r2SCAN+rVV10 run on hexagonal CsNi12Ge4Te8 in P-6m2 finished: formation energy from the elements = -0.29 eV/atom
r2SCAN run on cubic Sc6Ga2N (scandium gallium nitride) in Fm-3m finished: shear elastic modulus = 48 GPa, tensile modulus = 120 GPa
r2SCAN+rVV10 run on Th3As4 in R-3m finished: K0 = 73 GPa
r2SCAN+rVV10 run on tetragonal Pb15TcO16 (lead technetium oxide) in P4mm finished: volume per atom = 19.8 A^3/atom
r2SCAN run on cubic Ta4BC3 in Pm-3m finished: mean surface energy of the equilibrium morphology = 1.71 J/m², area fraction of the dominant facet family in the Wulff shape = 100 %, flatness of the Wulff polyhedron = 1, equilibrium crystal shape (ECS) elongation = 1, formation energy of a 5-nanometer particle = -0.528 eV/atom
r2SCAN+rVV10 run on rhombohedral Ba3Ca2As2Te2 in R-3m, neutral Te vacancy (VTe), at the Te-rich extreme finished: formation enthalpy = 4.39 eV
r2SCAN run on Hf8CN4 in R-3m, (01-15) surface finished: surface energy per unit area = 2.44 J/m²
r2SCAN run on orthorhombic NaY7Si8 (sodium yttrium silicide) in Pmmn finished: volume per atom = 21.9 A^3/atom
r2SCAN run on monoclinic Li4Sr2CaSi2N6 in Cm finished: formation energy from the elements = -1.07 eV/atom
r2SCAN run on Cs3Ta2As4O12Cl in P21/c finished: K0 = 25 GPa
r2SCAN run on monoclinic Li9Mg6AlO12 (lithium magnesium aluminum oxide) in P2/m finished: formation energy from the elements = -2.50 eV/atom
r2SCAN run on orthorhombic Co2Ni2N (cobalt nickel nitride) in Pmma finished: volume per atom = 10.0 A^3/atom
r2SCAN run on tetragonal Cr2CuB2 (chromium copper boride) in I-4m2 finished: shear elastic modulus = 164 GPa, tensile modulus = 391 GPa
the study of doping limits (r2SCAN, against HSE06's band edges) run on orthorhombic TiSn7O16 (titanium tin oxide) in Fmmm finished: E_CBM − E_pin for n-type doping = -1.19 eV
r2SCAN+rVV10 run on CsRb2VSe3S in Pnma finished: K0 = 19 GPa
r2SCAN run on rhombohedral PbGeO3 in R-3 finished: formation energy from the elements = -1.65 eV/atom
r2SCAN run on orthorhombic intermetallic TmZrGa4 in Imm2 finished: K0 = 101 GPa
PET-OMATPES, in a cluster expansion on structures that the potential relaxed and DFT didn't run on trigonal intermetallic TiV2Tc2Co in P-3m1, pair: Co Tc finished: disordering temperature from a cluster expansion fitted to a machine-learning potential = 260 K, onset temperature of the fully disordered phase (ML-potential cluster expansion) = 320 K, cluster-expansion antisite content at 1000 K based on a machine-learning force field = 66.7 %, cluster-expansion ordering energy based on a machine-learned interatomic potential = 7 meV per atom
r2SCAN run on monoclinic Ni8In3GaN2 (nickel indium gallium nitride) in P2_1/m finished: volume per atom = 12.1 A^3/atom
r2SCAN run on triclinic La3GdW6O24 (lanthanum gadolinium tungsten oxide) in P1 finished: ρ_calc = 6.82 g/cm³, energy relative to competing phases = 26 meV per atom, E_coh = 6.71 eV/atom
HSE06 run on monoclinic K2ZnZrS4 (potassium zinc zirconium sulfide) in Cm finished: calculated E_gap = 1.91 eV
RPA, on RPBE's structures run on rhombohedral Ba2PdSi (barium palladium silicide) in R3m, (0001) facet finished: E_ads^RPA(CO) = -0.33 eV
r2SCAN run on orthorhombic InGaN2 (indium gallium nitride) in Pna2_1, (120) facet finished: surface energy per unit area = 1.61 J/m²
r2SCAN run on Ca6Ni16Si7 in R3m finished: K0 = 124 GPa